Relaxed structures from a DFT study of these cases:
- tetrakis(ethylmethylamido)hafnium adsorbed on a full inhibitor layer of aniline (bound by aniline → C6H6N* + ½ H2; 2.7 per nm²) on bare W(110)
- the reaction [C6H5N]H* + Hf(NEtMe)4 → [C6H5N]Hf(NEtMe)3* + HNEtMe (Hf(NEtMe)4 = tetrakis(ethylmethylamido)hafnium) at a full inhibitor layer of aniline (bound by aniline → C6H6N* + ½ H2; 2.7 per nm²) on bare W(110)
- the reaction Hf(NEtMe)4 → C12H31HfN4* + H* (by C-H scission; Hf(NEtMe)4 = tetrakis(ethylmethylamido)hafnium) at a full inhibitor layer of aniline (bound by aniline → C6H6N* + ½ H2; 2.7 per nm²) on bare W(110)
- the reaction Hf(NEtMe)4 → Hf(NEtMe)3* + NEtMe* (Hf(NEtMe)4 = tetrakis(ethylmethylamido)hafnium) at a full inhibitor layer of aniline (bound by aniline → C6H6N* + ½ H2; 2.7 per nm²) on bare W(110)
- tetrakis(ethylmethylamido)hafnium adsorbed on a full inhibitor layer of aniline (bound by aniline → C6H6N* + ½ H2; 2.7 per nm²), less one molecule per cell, on bare W(110)
- the reaction Hf(NEtMe)4 → C12H31HfN4* + H* (by C-H scission; Hf(NEtMe)4 = tetrakis(ethylmethylamido)hafnium) at a full inhibitor layer of aniline (bound by aniline → C6H6N* + ½ H2; 2.7 per nm²), less one molecule per cell, on bare W(110)

They can include metastable forms and reference structures, such as a clean host or a free molecule. Learned potentials proposed many of the starting structures, and made any amorphous part.

A slab (C30H50HfN7W84), relaxed in r2SCAN+rVV10 with the first 42 atoms held:
172
Lattice="12.9382 0 0 -5.9863 11.47 0 0 0 30" pbc="T T F"
W 3.862 0.273 6
W 11.586 0.819 6
W 6.373 1.365 6
W 1.159 1.912 6
W 8.883 2.458 6
W 3.669 3.004 6
W -1.545 3.55 6
W 6.179 4.096 6
W 0.965 4.643 6
W 8.69 5.189 6
W 3.476 5.735 6
W -1.738 6.281 6
W 5.986 6.827 6
W 0.772 7.374 6
W 8.497 7.92 6
W 3.283 8.466 6
W -1.931 9.012 6
W 5.793 9.558 6
W 0.579 10.104 6
W -4.635 10.651 6
W 3.09 11.197 6
W 0 0 8.235
W 7.724 0.546 8.235
W 2.51 1.092 8.235
W 10.235 1.639 8.235
W 5.021 2.185 8.235
W -0.193 2.731 8.235
W 7.531 3.277 8.235
W 2.317 3.823 8.235
W 10.042 4.37 8.235
W 4.828 4.916 8.235
W -0.386 5.462 8.235
W 7.338 6.008 8.235
W 2.124 6.554 8.235
W -3.09 7.101 8.235
W 4.635 7.647 8.235
W -0.579 8.193 8.235
W 7.145 8.739 8.235
W 1.931 9.285 8.235
W -3.283 9.832 8.235
W 4.441 10.378 8.235
W -0.772 10.924 8.235
W 3.871 0.272 10.446
W 0.759 7.399 10.435
W 3.287 8.452 10.445
W 0.586 10.104 10.433
W 3.115 11.17 10.419
W 11.591 0.839 10.464
W 6.354 1.364 10.463
W 1.151 1.913 10.531
W 8.893 2.464 10.488
W 3.64 3.011 10.482
W -1.551 3.556 10.457
W 6.199 4.081 10.453
W 0.967 4.642 10.491
W 8.694 5.182 10.479
W 3.461 5.742 10.486
W -1.755 6.285 10.466
W 5.995 6.819 10.462
W 8.489 7.92 10.485
W -1.931 9.022 10.485
W 5.809 9.554 10.519
W -4.629 10.654 10.508
W 7.836 0.511 12.578
W 10.256 1.695 12.62
W 4.862 4.86 12.632
W -0.398 5.524 12.553
W -0.603 8.251 12.635
W -3.279 9.813 12.642
W 4.4 10.418 12.584
W 2.632 1.06 12.708
W 5.037 2.149 12.652
W -0.186 2.78 12.689
W 7.505 3.27 12.724
W 10.012 4.405 12.732
W 7.305 6.013 12.665
W 2.077 6.564 12.652
W -3.062 7.117 12.678
W 4.618 7.625 12.713
W 7.093 8.737 12.704
W 1.923 9.236 12.677
W -0.691 10.931 12.715
W 12.788 0.022 12.841
W 2.273 3.895 12.85
H 9.187 3.078 13.808
N 6.276 2.147 14.37
N 2.664 5.544 14.404
N 1 3.088 14.463
C 6.629 0.753 14.56
C 4.037 5.97 14.572
H -3.226 6.771 14.603
C -5.087 10.357 14.617
C -3.731 11.021 14.589
C 8.051 0.486 14.728
C 1.016 1.682 14.683
H -0.217 5.408 14.694
C 9.949 5.611 14.697
C 2.479 10.548 14.652
C 2.299 1.012 14.827
C 4.982 4.894 14.807
C 6.398 5.257 14.816
C 5.792 7.679 14.84
C 0.104 9.813 14.768
C 6.822 6.63 14.878
H -0.877 7.04 14.933
C 4.386 7.347 14.883
C 1.534 9.47 14.852
C -0.362 11.197 14.859
C -0.215 1.033 15.038
H 7.891 9.316 14.955
H 3.508 10.365 14.992
H 9.001 5.253 15.113
H -2.95 10.473 15.128
C 6.691 11.098 15.093
H 5.998 2.629 15.227
H 0.612 3.628 15.234
H -0.571 9.078 15.212
H 8.676 1.198 15.255
H 11.873 1.636 15.341
H 7.077 4.538 15.262
H 2.147 5.465 15.276
H 6.043 8.606 15.342
H 4.626 4.043 15.383
H 3.68 7.993 15.389
C -0.744 6.071 15.455
H 7.712 6.847 15.461
H 1.813 8.644 15.496
H 5.847 10.589 15.539
H -1.221 11.45 15.473
H 2.998 1.423 15.552
N -2.018 5.542 15.778
H 1.093 6.797 16.304
H -2.829 8.248 16.298
H 7.757 2.833 16.373
C 0.19 6.28 16.633
H 9.444 2.791 16.815
H 0.463 5.343 17.122
C 8.435 2.961 17.231
C -3.121 8.52 17.318
H -4.081 9.056 17.255
H 0.078 2.915 17.389
H 6.27 4.452 17.446
H -0.287 6.918 17.385
N 8.363 4.327 17.717
Hf 10.093 5.406 17.665
H -2.374 9.234 17.693
H 8.268 0.889 17.829
N -3.233 7.332 18.139
C 7.047 4.711 18.181
C 8.121 1.881 18.262
H 6.999 5.793 18.327
C 0.04 2.676 18.455
H 0.125 1.591 18.555
H 7.082 1.946 18.589
H 10.84 2.669 18.559
H 0.911 3.124 18.936
N -1.469 4.616 18.96
H 8.758 1.981 19.144
C -1.269 3.178 19.063
H 6.772 4.232 19.131
H 8.038 7.921 19.28
C -3.871 7.552 19.429
H 0.467 5.252 19.592
C -0.598 5.365 19.842
H -0.827 6.431 19.783
H 8.968 6.579 19.937
H -3.087 9.517 19.923
H -1.323 2.866 20.119
C -3.13 8.515 20.352
H -2.108 8.176 20.529
H -0.722 5.051 20.89
H -3.64 8.587 21.314
